Sc$_{4}$As$_{3}$Te in Cmmm
functional: HSE06 hybrid DFT
transverse speed of sound in a polycrystal: 3.377 km/s
elastic Debye temperature: 400.4 K

Lu2Si2Se7 in C2/m
functional: DFT (PBEsol)
transverse speed of sound in a polycrystal: 1.943 km/s
elastic Debye temperature: 216.3 K

Al$_{5}$P$_{2}$AsN$_{2}$ in I$\bar{4}$m2
functional: DFT (PBEsol)
transverse speed of sound in a polycrystal: 4.356 km/s
elastic Debye temperature: 573.3 K

WNi$_{3}$TiHf in R3m
functional: PET-OMat-S (machine-learned potential)
transverse speed of sound in a polycrystal: 2.313 km/s
elastic Debye temperature: 317.6 K

CuAgB2O4 in C2
functional: MACE-MPA-0+D3(BJ) (machine-learned potential)
transverse speed of sound in a polycrystal: 2.301 km/s
elastic Debye temperature: 338.1 K

AgCo$_{3}$Ru$_{2}$ in P4/mmm
functional: DFT (PBEsol)
remark: doubtful
transverse speed of sound in a polycrystal: 3.344 km/s
elastic Debye temperature: 479.7 K

Ni$_{2}$Fe$_{4}$TiHf$_{5}$ in I4/mmm
functional: PET-OMat-S (machine-learned potential)
transverse speed of sound in a polycrystal: 2.201 km/s
elastic Debye temperature: 296.9 K

CdAg$_{2}$SiS$_{3}$Se in Cm
functional: DFT (PBEsol)
transverse speed of sound in a polycrystal: 1.881 km/s
elastic Debye temperature: 224.4 K